Calculated properties

Calculations on Cu₂₄Al₇Sn (space group Pm3̄m, no. 221) with DFT-r2SCAN yield a volume of 12.3 Å³ per atom.

Calculations on inverse perovskite lithium barium hydride with DFT-r2SCAN yield a volume of 12.8 Å³ per atom.

With r²SCAN+rVV10, we obtain for potassium tetraperoxotantalate (space group I4̄2m, no. 121) a volume of 14.6 Å³ per atom.

Calculations on Mg₃RuI₈ (space group P3̄m1, no. 164) with HSE06+D3 yield a volume of 30.6 Å³ per atom.

With DFT-r2SCAN, we obtain for Li4MgZr3N6 (space group P3) a volume of 11.0 Å³ per atom.

Calculations on Hg₃Zr₂Ti₃Br₁₀ (space group Cm, no. 8) with rev-vdW-DF2 yield a volume of 28.8 Å³ per atom.

With DFT-r2SCAN, we obtain for Th₃Te (space group Cmcm, no. 63) a volume of 31.2 Å³ per atom.

With DFT-PBEsol, we obtain for AcCuSb2 (space group I4/mmm) a volume of 25.8 Å³ per atom.

Calculations on BaVO3Br (space group Pnma) with DFT-r2SCAN yield a volume of 18.0 Å³ per atom.

With DFT-HSE06, we obtain for YIn(BO3)2 (space group R-3) a volume of 11.2 Å³ per atom.

With r²SCAN+rVV10, we obtain for RaSmCdPSe₂ (space group Cmcm, no. 63) a volume of 28.3 Å³ per atom.

With HSEsol, we obtain for Cu16Hg8ThSi7Te32 (space group P-42m) a volume of 27.8 Å³ per atom.

With DFT-r2SCAN, we obtain for Ba₂O (space group Ibam, no. 72) a volume of 49.7 Å³ per atom.

Calculations on Cs₆Sb₂Se₇ (space group P2₁, no. 4) with HSE06+D3 yield a volume of 39.6 Å³ per atom.

With r²SCAN+U, we obtain for dichromium pentoxide (space group Pnma, no. 62) a volume of 12.6 Å³ per atom.

With r²SCAN+rVV10, we obtain for Si7C7F (space group P-3m1) a volume of 10.5 Å³ per atom.